Relaxed structures from a DFT study of Sn on Si's site at the Si core of the Frank partial of vacancy type in SiC (P63mc)

They can include metastable forms and reference structures, such as a clean host or a free molecule. Learned potentials proposed many of the starting structures, and made any amorphous part.

The defect in the dipole's cell (C360Si359Sn), relaxed in r2SCAN:
720
Lattice="15.9459 -19.0004 0.0069 16.0182 19.0004 0.1043 0 0 12.3107" pbc="T T T"
C 14.189 -6.488 0.05
C 19.436 -6.554 0.052
Si 15.974 -5.931 0.067
C 16.029 -4.061 0.105
C 21.254 -4.003 0.096
C 10.709 -3.706 0.068
Si 17.793 -3.439 0.11
Si 12.549 -3.336 0.104
Si 21.357 -0.9 0.149
C 8.99 2.862 0.12
Si 21.248 3.995 0.147
C 10.69 5.601 0.117
Si 7.117 5.743 0.067
C 16.013 5.928 0.124
C 21.276 5.856 0.106
Si 12.463 6.367 0.12
Si 17.772 6.572 0.116
C 7.125 7.652 0.065
C 12.477 8.242 0.098
C 17.771 8.464 0.091
Si 10.67 8.666 0.088
Si 15.995 9.077 0.091
C 10.683 10.539 0.065
C 17.875 -1.566 0.151
C 12.693 -1.511 0.187
Si 10.982 -0.871 0.236
Si 16.134 -0.936 0.162
C 16.127 0.929 0.194
Si 14.391 1.548 0.208
Si 19.537 1.556 0.223
C 14.296 3.407 0.163
C 19.492 3.426 0.157
Si 10.735 3.742 0.155
Si 16.034 4.055 0.154
C 11.045 0.917 0.295
C 21.273 0.927 0.305
Si 9.224 1.022 0.399
Si 6.355 0.231 1.223
C 4.492 -0.357 1.344
C 25.254 0.488 1.344
C 7.999 -3.315 1.406
C 2.629 -2.901 1.443
Si 4.457 -2.305 1.417
Si 0.788 0.323 1.423
C 16.781 -16.754 1.468
C 18.615 -14.204 1.519
C 13.232 -14.036 1.499
Si 15.03 -13.488 1.512
Si 20.403 -13.524 1.547
C 15.04 -11.57 1.542
C 9.731 -11.095 1.518
Si 13.284 -10.821 1.536
C 7.945 -8.383 1.501
Si 11.512 -8.145 1.538
C 6.165 -5.672 1.476
Si 7.97 -5.221 1.462
Si 24.231 -1.077 1.538
C 30.892 -0.306 1.536
Si 27.183 0.537 1.477
C 6.349 2.283 1.479
Si 2.663 2.875 1.468
C 20.397 -11.597 1.574
Si 18.604 -11.001 1.562
C 18.591 -9.1 1.581
C 13.263 -8.929 1.555
C 23.918 -8.722 1.601
Si 16.823 -8.459 1.577
Si 22.074 -8.352 1.596
C 16.831 -6.57 1.604
C 21.899 -6.522 1.611
C 11.517 -6.263 1.556
Si 18.594 -5.942 1.614
Si 13.335 -5.832 1.592
Sn 23.83 -5.747 1.599
C 18.645 -4.067 1.643
C 13.397 -3.983 1.639
C 23.846 -3.709 1.597
Si 20.396 -3.404 1.642
Si 9.817 -3.01 1.61
Si 25.534 -2.924 1.593
C 29.112 -2.934 1.566
C 27.365 2.526 1.562
Si 29.187 3.029 1.574
Si 8.038 3.304 1.632
Si 23.877 3.807 1.576
C 8.028 5.214 1.618
C 23.933 5.653 1.588
Si 25.754 6.008 1.601
Si 9.775 6.093 1.647
Si 20.415 6.512 1.643
C 9.795 7.978 1.629
Si 7.98 8.38 1.606
C 15.128 8.42 1.635
C 20.419 8.394 1.621
Si 23.994 8.728 1.608
Si 13.335 8.935 1.632
Si 18.657 9.079 1.625
C 13.326 10.837 1.608
C 18.644 10.977 1.606
Si 11.517 11.286 1.602
Si 22.203 11.418 1.602
Si 16.861 11.633 1.604
C 11.495 13.208 1.589
C 16.845 13.556 1.582
Si 13.222 14.086 1.58
Si 18.641 14.174 1.575
Si 14.974 16.754 1.553
Si 15.182 -3.419 1.65
C 15.279 -1.555 1.698
C 20.496 -1.541 1.683
Si 13.552 -0.917 1.725
Si 18.734 -0.936 1.694
Si 16.959 1.562 1.732
C 11.681 3.318 1.706
C 16.896 3.438 1.696
C 22.092 3.367 1.69
Si 13.413 3.985 1.697
Si 18.641 4.059 1.691
C 13.376 5.834 1.664
C 18.642 5.934 1.658
Si 15.128 6.533 1.659
C 9.951 -1.18 1.804
C 13.57 0.925 1.757
C 18.696 0.929 1.752
Si 11.83 1.504 1.809
Si 22.164 1.523 1.883
C 8.765 -0.069 2.046
C 7.282 -0.559 2.611
Si 24.476 1.286 2.835
Si 7.181 -2.508 2.9
Si 3.566 0.305 2.916
C 14.04 -16.691 3.003
Si 15.872 -16.099 3.012
C 15.912 -14.174 3.046
Si 12.381 -13.295 3.043
Si 8.846 -7.846 3.04
C 8.832 -5.947 3.018
Si 5.314 -4.945 3.007
C 5.346 -3.002 2.966
C 1.718 -0.325 2.952
C 28.059 -0.267 3.039
C 3.585 2.236 2.998
Si 5.404 2.905 3.026
Si 17.711 -13.559 3.062
C 17.714 -11.64 3.094
C 12.382 -11.382 3.07
Si 15.94 -10.971 3.087
Si 21.257 -10.901 3.128
Si 10.637 -10.566 3.06
C 15.931 -9.075 3.109
C 21.237 -9.022 3.142
C 10.599 -8.675 3.071
Si 14.174 -8.366 3.101
Si 19.459 -8.443 3.133
C 14.189 -6.488 3.129
Si 15.974 -5.931 3.148
Si 10.659 -5.57 3.095
C 10.709 -3.706 3.145
Si 22.982 -3.272 3.15
C 26.502 -3.338 3.134
Si 28.166 -2.332 3.104
C 23.154 -1.379 3.124
Si 29.96 0.357 3.071
C 24.697 3.103 3.096
Si 26.543 3.33 3.111
C 5.382 4.868 3.08
C 26.601 5.252 3.135
Si 7.117 5.742 3.144
Si 23.074 6.334 3.139
C 7.125 7.651 3.142
C 23.077 8.208 3.145
C 10.683 10.539 3.143
C 21.305 10.849 3.143
C 15.979 10.98 3.147
Si 14.18 11.55 3.143
Si 19.54 11.588 3.141
C 14.153 13.493 3.123
C 19.53 13.508 3.119
Si 15.933 14.188 3.117
C 15.905 16.117 3.095
Si 17.729 16.751 3.083
Si 24.824 -8.067 3.177
C 19.437 -6.554 3.17
Si 21.178 -5.877 3.174
Si 26.559 -5.271 3.163
C 16.029 -4.061 3.183
C 21.253 -4.003 3.171
Si 17.793 -3.439 3.188
Si 12.549 -3.336 3.182
C 17.875 -1.566 3.228
Si 16.134 -0.936 3.239
Si 21.355 -0.899 3.232
C 8.99 2.862 3.197
C 14.296 3.407 3.242
C 19.491 3.426 3.234
Si 10.735 3.742 3.232
Si 21.248 3.994 3.225
Si 16.034 4.055 3.232
C 10.69 5.601 3.194
C 16.013 5.928 3.202
C 21.276 5.855 3.184
Si 12.463 6.367 3.198
Si 17.772 6.572 3.194
C 12.477 8.242 3.175
C 17.771 8.464 3.169
Si 10.67 8.666 3.165
Si 21.322 8.959 3.156
Si 15.995 9.077 3.169
C 24.908 -6.218 3.303
C 12.693 -1.511 3.265
Si 10.982 -0.871 3.314
C 16.127 0.929 3.272
Si 14.391 1.548 3.287
Si 19.535 1.557 3.3
C 11.045 0.917 3.373
C 21.269 0.928 3.382
Si 9.224 1.022 3.476
Si 6.355 0.231 4.3
C 4.492 -0.357 4.421
C 25.264 0.47 4.425
C 16.781 -16.754 4.545
Si 7.97 -5.221 4.539
C 7.999 -3.315 4.483
C 2.629 -2.901 4.52
Si 4.458 -2.305 4.494
Si 0.788 0.323 4.501
Si 2.662 2.875 4.546
C 18.615 -14.204 4.597
C 13.232 -14.036 4.577
Si 15.03 -13.489 4.59
Si 20.403 -13.526 4.627
C 15.039 -11.571 4.62
C 9.73 -11.095 4.595
Si 18.603 -11.003 4.642
Si 13.284 -10.822 4.614
C 13.262 -8.93 4.633
C 7.945 -8.383 4.578
Si 11.511 -8.145 4.616
C 11.516 -6.263 4.634
C 6.166 -5.672 4.553
C 29.118 -2.933 4.647
Si 24.231 -1.089 4.622
C 30.893 -0.306 4.613
Si 27.188 0.535 4.557
C 6.349 2.283 4.556
C 27.366 2.525 4.639
Si 14.976 16.756 4.632
C 20.396 -11.6 4.656
C 18.589 -9.103 4.664
C 23.922 -8.764 4.69
Si 16.821 -8.46 4.658
Si 22.116 -8.316 4.674
C 16.825 -6.57 4.689
C 22.115 -6.443 4.685
Si 18.585 -5.939 4.703
Si 13.335 -5.831 4.67
Si 23.871 -5.708 4.72
C 18.642 -4.065 4.722
C 13.397 -3.983 4.716
C 23.841 -3.884 4.675
Si 15.181 -3.418 4.728
Si 20.394 -3.405 4.72
Si 9.817 -3.01 4.687
Si 25.497 -2.971 4.671
Si 29.187 3.028 4.652
Si 8.038 3.304 4.71
Si 23.877 3.807 4.655
C 8.029 5.214 4.696
C 23.932 5.652 4.666
C 13.374 5.837 4.743
C 18.642 5.933 4.737
Si 25.754 6.007 4.678
Si 9.778 6.091 4.725
Si 15.128 6.534 4.737
Si 20.416 6.511 4.721
C 9.799 7.975 4.707
Si 7.981 8.362 4.688
C 15.128 8.42 4.713
C 20.419 8.394 4.699
Si 23.994 8.727 4.686
Si 13.334 8.936 4.709
Si 18.657 9.079 4.703
C 13.328 10.836 4.687
C 18.644 10.977 4.684
Si 11.521 11.294 4.682
Si 22.203 11.418 4.679
Si 16.862 11.633 4.681
C 11.531 13.215 4.685
C 16.846 13.556 4.66
Si 13.237 14.088 4.667
Si 18.642 14.174 4.653
C 15.279 -1.554 4.776
C 20.491 -1.542 4.762
Si 13.552 -0.916 4.802
Si 18.731 -0.936 4.772
C 13.57 0.925 4.835
C 18.696 0.929 4.83
Si 16.959 1.562 4.811
C 11.681 3.319 4.784
C 16.897 3.438 4.774
C 22.093 3.364 4.768
Si 13.412 3.986 4.776
Si 18.642 4.058 4.769
C 9.951 -1.18 4.882
Si 11.83 1.504 4.886
Si 22.167 1.519 4.958
C 8.765 -0.069 5.124
C 7.283 -0.559 5.688
Si 24.481 1.281 5.91
C 5.347 -3.002 6.044
Si 7.181 -2.508 5.977
C 1.718 -0.325 6.03
Si 3.566 0.304 5.994
C 14.039 -16.691 6.081
Si 15.872 -16.099 6.09
C 15.911 -14.174 6.124
Si 17.71 -13.56 6.14
Si 12.381 -13.296 6.121
C 12.382 -11.383 6.148
Si 10.636 -10.566 6.137
C 10.598 -8.675 6.148
Si 8.846 -7.846 6.117
C 8.831 -5.947 6.096
Si 5.314 -4.945 6.084
C 28.06 -0.268 6.117
Si 29.96 0.356 6.15
C 3.585 2.235 6.076
Si 5.404 2.904 6.104
C 17.712 -11.641 6.172
Si 15.938 -10.972 6.165
Si 21.261 -10.891 6.2
C 15.929 -9.077 6.188
C 21.248 -9.002 6.208
Si 14.173 -8.366 6.18
Si 19.468 -8.439 6.205
Si 24.798 -8.042 6.225
C 14.187 -6.488 6.208
C 19.474 -6.55 6.229
C 24.802 -6.169 6.242
Si 15.971 -5.93 6.228
Si 21.23 -5.869 6.23
Si 10.658 -5.57 6.173
Si 26.53 -5.268 6.217
C 21.251 -4.001 6.25
C 10.709 -3.706 6.223
Si 22.988 -3.311 6.215
C 26.494 -3.337 6.206
Si 28.161 -2.333 6.178
C 23.156 -1.416 6.19
C 24.697 3.098 6.172
Si 26.543 3.328 6.189
C 5.382 4.865 6.158
C 26.6 5.25 6.213
Si 7.116 5.74 6.223
Si 23.074 6.334 6.217
C 7.124 7.646 6.222
C 23.077 8.208 6.223
C 17.771 8.464 6.247
Si 10.66 8.679 6.242
Si 21.322 8.959 6.234
Si 15.995 9.077 6.247
C 10.664 10.562 6.221
C 21.306 10.849 6.221
C 15.98 10.98 6.225
Si 14.182 11.55 6.221
Si 19.541 11.588 6.219
C 14.163 13.493 6.205
C 19.532 13.508 6.196
Si 15.939 14.188 6.197
C 15.908 16.118 6.173
Si 17.73 16.751 6.161
C 16.028 -4.06 6.262
Si 17.792 -3.437 6.267
Si 12.548 -3.336 6.259
C 17.874 -1.564 6.307
C 12.693 -1.511 6.343
Si 16.133 -0.935 6.317
Si 21.359 -0.911 6.307
C 8.99 2.861 6.275
C 14.296 3.408 6.32
C 19.493 3.423 6.312
Si 10.735 3.742 6.31
Si 21.249 3.993 6.302
Si 16.034 4.056 6.31
C 10.69 5.601 6.273
C 16.012 5.929 6.28
C 21.276 5.854 6.262
Si 12.459 6.372 6.275
Si 17.772 6.572 6.272
C 12.47 8.251 6.253
Si 10.982 -0.871 6.392
C 16.127 0.929 6.35
Si 14.391 1.549 6.364
Si 19.54 1.553 6.378
C 11.044 0.917 6.451
C 21.277 0.919 6.459
Si 9.224 1.022 6.554
Si 6.355 0.231 7.378
C 4.493 -0.357 7.499
C 25.259 0.464 7.501
C 16.781 -16.754 7.623
C 6.165 -5.672 7.631
Si 7.97 -5.221 7.617
C 7.999 -3.315 7.561
C 2.631 -2.901 7.598
Si 4.458 -2.305 7.572
Si 0.789 0.323 7.579
Si 27.186 0.533 7.633
C 6.349 2.282 7.634
Si 2.663 2.875 7.623
C 18.616 -14.204 7.674
C 13.231 -14.037 7.655
Si 15.029 -13.489 7.667
Si 20.404 -13.523 7.703
C 15.038 -11.572 7.698
C 20.397 -11.593 7.729
C 9.73 -11.095 7.673
Si 18.604 -11 7.717
Si 13.283 -10.822 7.691
C 18.593 -9.1 7.736
C 13.261 -8.93 7.71
Si 16.824 -8.459 7.732
C 7.945 -8.383 7.656
Si 11.51 -8.145 7.694
C 11.514 -6.263 7.712
Si 13.332 -5.831 7.747
Si 25.497 -2.975 7.747
C 29.113 -2.934 7.721
Si 24.229 -1.101 7.695
C 30.893 -0.306 7.691
C 27.364 2.523 7.717
Si 29.186 3.027 7.729
Si 23.877 3.805 7.732
C 23.932 5.651 7.743
C 11.506 13.214 7.744
C 16.851 13.556 7.738
Si 13.227 14.087 7.736
Si 18.644 14.175 7.731
Si 14.975 16.755 7.709
C 23.922 -8.753 7.756
Si 22.115 -8.31 7.751
C 16.838 -6.569 7.759
C 22.114 -6.44 7.766
Si 18.604 -5.939 7.769
Si 23.863 -5.707 7.756
C 18.644 -4.065 7.798
C 13.396 -3.982 7.794
C 23.84 -3.886 7.753
Si 15.18 -3.417 7.805
Si 20.394 -3.405 7.797
Si 9.817 -3.01 7.765
C 20.492 -1.543 7.839
Si 18.732 -0.936 7.85
Si 8.039 3.303 7.788
C 22.092 3.363 7.845
Si 18.642 4.057 7.847
C 8.029 5.213 7.774
C 13.373 5.839 7.819
C 18.642 5.933 7.814
Si 25.753 6.007 7.756
Si 9.777 6.093 7.803
Si 15.127 6.535 7.814
Si 20.416 6.511 7.798
C 9.797 7.978 7.784
Si 7.98 8.368 7.761
C 15.125 8.421 7.79
C 20.419 8.393 7.777
Si 23.994 8.728 7.763
Si 13.331 8.939 7.787
Si 18.658 9.079 7.781
C 13.323 10.84 7.763
C 18.646 10.977 7.761
Si 11.515 11.298 7.757
Si 22.203 11.419 7.757
Si 16.864 11.633 7.759
C 15.278 -1.554 7.854
Si 13.551 -0.916 7.88
C 13.57 0.925 7.913
C 18.698 0.928 7.907
Si 16.96 1.562 7.888
C 11.681 3.319 7.861
C 16.897 3.438 7.852
Si 13.412 3.988 7.853
C 9.951 -1.18 7.96
Si 11.83 1.504 7.964
Si 22.168 1.518 8.037
C 8.765 -0.069 8.202
C 7.283 -0.559 8.766
Si 24.479 1.281 8.985
C 5.347 -3.002 9.122
Si 7.181 -2.508 9.055
C 1.718 -0.325 9.108
Si 3.566 0.304 9.071
C 14.039 -16.692 9.159
Si 15.872 -16.099 9.168
C 15.911 -14.174 9.201
Si 17.71 -13.56 9.216
Si 12.381 -13.296 9.199
C 17.712 -11.641 9.247
C 12.382 -11.383 9.226
Si 15.938 -10.972 9.241
Si 10.636 -10.566 9.215
C 10.598 -8.675 9.226
Si 8.846 -7.846 9.195
C 8.831 -5.947 9.174
Si 5.314 -4.945 9.162
C 28.059 -0.268 9.194
Si 29.96 0.356 9.227
C 3.585 2.235 9.154
Si 5.404 2.904 9.181
C 24.697 3.099 9.249
C 5.382 4.865 9.234
C 15.907 16.118 9.25
Si 17.73 16.751 9.238
Si 21.261 -10.891 9.276
C 15.929 -9.076 9.262
C 21.248 -9.002 9.284
Si 14.173 -8.366 9.255
Si 19.468 -8.439 9.281
Si 24.798 -8.042 9.289
C 14.187 -6.488 9.281
C 19.474 -6.55 9.304
C 24.802 -6.169 9.267
Si 15.971 -5.93 9.298
Si 21.23 -5.869 9.308
Si 10.658 -5.57 9.251
Si 26.53 -5.268 9.285
C 16.028 -4.06 9.337
C 21.251 -4.001 9.328
C 10.709 -3.706 9.301
Si 17.792 -3.437 9.342
Si 12.548 -3.336 9.337
Si 22.988 -3.311 9.29
C 26.495 -3.338 9.282
Si 28.161 -2.333 9.254
C 23.156 -1.415 9.264
Si 26.543 3.328 9.266
C 26.6 5.251 9.29
C 10.69 5.601 9.349
Si 7.116 5.74 9.299
C 21.276 5.855 9.339
Si 23.074 6.335 9.294
Si 17.772 6.572 9.349
C 7.124 7.646 9.296
C 23.077 8.209 9.301
C 12.469 8.251 9.33
C 17.771 8.464 9.324
Si 10.66 8.679 9.321
Si 21.322 8.959 9.311
Si 15.995 9.077 9.324
C 10.664 10.563 9.298
C 21.306 10.85 9.299
C 15.98 10.98 9.301
Si 14.182 11.551 9.297
Si 19.541 11.588 9.296
C 14.163 13.493 9.273
C 19.532 13.508 9.275
Si 15.938 14.188 9.27
C 17.874 -1.564 9.383
C 12.692 -1.511 9.421
Si 16.133 -0.935 9.395
Si 21.359 -0.911 9.384
C 16.127 0.929 9.427
Si 14.391 1.549 9.441
C 8.99 2.861 9.353
C 14.296 3.408 9.396
C 19.493 3.424 9.39
Si 10.735 3.742 9.388
Si 21.249 3.994 9.38
Si 16.034 4.055 9.387
C 16.012 5.929 9.357
Si 12.459 6.372 9.353
Si 10.982 -0.871 9.47
C 11.044 0.917 9.528
C 21.278 0.919 9.538
Si 19.541 1.553 9.456
Si 9.224 1.022 9.632
Si 6.355 0.231 10.456
C 7.999 -3.315 10.639
Si 4.458 -2.305 10.65
C 4.492 -0.357 10.577
C 25.259 0.471 10.577
C 16.781 -16.754 10.701
C 13.232 -14.036 10.732
Si 15.03 -13.489 10.745
C 7.945 -8.383 10.734
C 6.166 -5.672 10.709
Si 7.97 -5.221 10.695
C 2.629 -2.901 10.676
Si 0.788 0.323 10.656
Si 27.185 0.535 10.71
C 6.349 2.283 10.712
Si 2.663 2.875 10.701
C 18.615 -14.204 10.752
Si 20.403 -13.525 10.778
C 15.039 -11.571 10.775
C 20.396 -11.599 10.803
C 9.73 -11.095 10.751
Si 18.603 -11.002 10.792
Si 13.284 -10.821 10.769
C 18.589 -9.103 10.809
C 13.262 -8.93 10.787
C 23.922 -8.764 10.822
Si 16.821 -8.46 10.807
Si 22.116 -8.316 10.829
Si 11.511 -8.145 10.771
C 16.826 -6.57 10.83
C 22.116 -6.443 10.847
C 11.516 -6.263 10.789
Si 18.585 -5.939 10.835
Si 13.335 -5.831 10.824
Si 23.872 -5.708 10.79
C 23.841 -3.884 10.83
Si 9.817 -3.01 10.843
Si 25.498 -2.971 10.823
C 29.117 -2.933 10.795
Si 24.231 -1.091 10.766
C 30.893 -0.306 10.769
C 27.365 2.525 10.795
Si 29.186 3.028 10.807
Si 23.877 3.808 10.809
C 23.932 5.653 10.82
Si 25.754 6.008 10.834
Si 7.98 8.362 10.834
Si 23.994 8.728 10.841
C 13.327 10.836 10.839
C 18.644 10.977 10.839
Si 11.521 11.295 10.833
Si 22.203 11.418 10.835
Si 16.862 11.633 10.836
C 11.531 13.215 10.803
C 16.846 13.556 10.815
Si 13.237 14.088 10.804
Si 18.642 14.174 10.809
Si 14.976 16.756 10.785
C 18.642 -4.065 10.874
C 13.397 -3.983 10.871
Si 15.181 -3.418 10.883
Si 20.394 -3.405 10.875
C 15.279 -1.554 10.931
C 20.491 -1.543 10.917
Si 18.732 -0.937 10.927
Si 8.038 3.304 10.866
C 11.681 3.319 10.939
C 16.897 3.438 10.929
C 22.092 3.366 10.923
Si 13.412 3.986 10.93
Si 18.642 4.058 10.924
C 8.029 5.214 10.852
C 13.374 5.837 10.895
C 18.642 5.933 10.891
Si 9.778 6.092 10.88
Si 15.128 6.534 10.891
Si 20.416 6.512 10.876
C 9.798 7.975 10.862
C 15.127 8.42 10.867
C 20.419 8.394 10.854
Si 13.334 8.936 10.865
Si 18.657 9.079 10.858
C 9.951 -1.18 11.038
Si 13.552 -0.916 10.958
C 13.57 0.925 10.99
C 18.697 0.928 10.985
Si 11.83 1.504 11.042
Si 16.96 1.562 10.965
Si 22.168 1.522 11.116
C 8.765 -0.069 11.279
C 7.282 -0.559 11.844
Si 7.181 -2.508 12.133
Si 3.566 0.305 12.149
Si 24.476 1.289 12.063
C 14.039 -16.691 12.236
Si 15.872 -16.099 12.245
C 24.909 -6.218 12.206
Si 5.314 -4.945 12.24
C 5.346 -3.002 12.2
C 1.718 -0.325 12.185
C 3.585 2.236 12.231
C 15.911 -14.174 12.279
Si 17.711 -13.559 12.294
Si 12.382 -13.295 12.276
C 17.714 -11.64 12.326
C 12.383 -11.382 12.303
Si 15.94 -10.971 12.319
Si 21.257 -10.901 12.348
Si 10.637 -10.566 12.293
C 15.931 -9.075 12.341
C 10.599 -8.675 12.303
Si 14.174 -8.366 12.333
Si 24.824 -8.067 12.337
Si 8.846 -7.846 12.273
C 8.832 -5.947 12.251
Si 10.659 -5.57 12.328
Si 26.559 -5.271 12.338
Si 28.165 -2.332 12.328
C 23.156 -1.381 12.329
C 28.058 -0.268 12.272
Si 29.96 0.357 12.305
Si 5.404 2.905 12.259
C 24.698 3.105 12.324
Si 26.543 3.331 12.344
C 5.382 4.868 12.312
C 15.905 16.117 12.328
Si 17.729 16.751 12.316
C 21.237 -9.021 12.35
Si 19.459 -8.443 12.353
Si 21.178 -5.877 12.364
Si 22.983 -3.273 12.354
C 26.502 -3.337 12.355
C 26.601 5.252 12.368
Si 23.074 6.335 12.372
C 23.077 8.209 12.378
Si 21.322 8.959 12.389
C 21.305 10.85 12.376
C 15.979 10.98 12.38
Si 14.18 11.55 12.375
Si 19.54 11.588 12.374
C 14.153 13.493 12.355
C 19.53 13.508 12.352
Si 15.933 14.188 12.351
